Simulation summary

Interstitial Mg in InAl3P4 (P-43m) (an ordered alloy) was studied in r2SCAN meta-GGA (remark: the guest may have taken a host atom's site), where its nearest-neighbour distance dNN of Mg (neighbour: P), charge 0 equals 2.35 angstrom.